Simulation summary

| crystal | symmetry | functional | imaginary part of the interband dielectric function at 0.5 eV | imaginary part of the interband dielectric function at 0.75 eV | imaginary part of the interband dielectric function at 1 eV | imaginary part of the interband dielectric function at 1.25 eV | imaginary part of the interband dielectric function at 1.5 eV | imaginary part of the interband dielectric function at 2 eV |
|---|---|---|---|---|---|---|---|---|
| Sr₂ZrPt₄Sn₃ | P4̄m2, no. 115 | DFT (r2SCAN) | 67 | 32 | 31 | 23 | 24 | 9.9 |